| Compound | Space group | System | Theory | Remark | Result |
|---|---|---|---|---|---|
| TiMo₂NbS₈ | P3m1 | - | r²SCAN+rVV10 | - | density of electronic states g(E) within roughly 0.4 eV on either side of the Fermi level 0.277 states/eV per atom |
| Mo3NiC3 | Cmcm | - | DFT (PBE) | - | cell volume per atom 10.4 Å3/atom |
| HgFeAl₄O₈ | F4̄3m | - | DFT (PBE) | - | highest spin magnetic moment among all atomic sites 3.612 μ_B |
| CaHfCd6 | P4/mmm | +0.8% uniaxial strain along [100] | PET-OMat-S (machine-learned potential) | - | cell volume per atom 23.2 Å3/atom |
| Ge3Si | P-3m1 | - | PET-OMAD-S (machine-learned potential) | - | minimum optical phonon frequency ω_min at the Γ point (imaginary modes negative) 51.17 cm^-1 |
| Sc₃AlGaN₅ | Cm | - | DFT (PBEsol) | - | average Al-site bond length (6 nearest neighbors) 2.112 Å |
| Pb₄S₂SeTe | Cmmm | - | DFT (PBEsol) | - | longest Se bond length in the first coordination shell 2.991 Å |
| CePtGa₃ | I4̄m2 | - | LAK | doubtful: it includes the strain energy of another functional's geometry | E_f -0.81 eV per atom |
| NbW₄Ge₃Si₇ | Cm | - | DFT (PBE) | - | density of electronic states g(E) within roughly 0.4 eV on either side of the Fermi level 0.245 states/eV per atom |
| Al3NPAs | P3m1 | - | PET-MAD-S 1.6 (machine-learned potential) | - | E_f -0.62 eV per atom |
| cobalt gallate | Fd3̄m | +2% uniaxial deformation along [110] | TASK | doubtful: the result may have an error that comes from the set-up or the analysis | electron effective mass m* 0.35 m₀ |
| MnFePt₃Ni₃ | P4̄m2 | - | DFT (PBEsol) | - | density of electronic states g(E) within roughly 0.2 eV on either side of the Fermi level 0.796 states/eV per atom; spin polarization near the Fermi level -19.52 %; highest spin magnetic moment among all atomic sites 3.406 μ_B |
| YLuTa₂O₈ | P2 | - | DFT (PBE) | - | calculated bandgap 4.10 eV |
| ordered InP₀.₇₅As₀.₂₅ | Cm | (010) in-plane biaxial strain of -1% | DFT (PBEsol) | - | cell volume per atom 25.7 Å3/atom |
| Hf3Ta3C4 | P-3m1 | at 5 GPa | DFT (PBEsol) | - | length of lattice vector a 3.153 Å; c lattice constant 15.71 Å; ρ 13.83 g/cm^3; nearest-neighbor distance averaged over all atoms 2.179 Å; Hf-site bond distance averaged over the first neighbor shell 2.228 Å |
| ZrNb₄C₂N₃ | R3m | (0001) in-plane biaxial strain of -0.8% | DFT (PBEsol) | - | calculated bandgap 0.00 eV |
| TaHf₂N₃ | Cm | - | DFT (r2SCAN) | - | density of electronic states g(E) within roughly 0.2 eV on either side of the Fermi level 0.445 states/eV per atom |
| PbBi | C2/m | - | RPBE | - | density of electronic states g(E) within roughly 0.2 eV on either side of the Fermi level 0.550 states/eV per atom |
| TlAlSb₂ | P4̄m2 | - | PBE0 | doubtful: the run may have ended in a false, metastable or unconverged electronic or spin state | calculated bandgap 0.00 eV |
| ordered WSe₀.₂₅Te₁.₇₅ | Pm | (001) in-plane biaxial strain of +3% | LDA+SOC | - | density of electronic states g(E) within roughly 0.4 eV on either side of the Fermi level 0.337 states/eV per atom |
| Lu₂ScAlO₆ | R3̄ | - | DFT (PBEsol) | - | E_f -3.44 eV per atom |
| manganese difluoride | P4₂/mnm | keeping the NiF₂ lattice | PBE+U | - | magnetization M 0.00 μB per atom |
| MgSn2O5 | Cmcm | - | PBE0@PBE | - | calculated lowest direct bandgap 4.417 eV |
| WGeSi | I4mm | - | r²SCAN+SOC | doubtful: it includes the strain energy of another functional's geometry | E_f -0.04 eV per atom |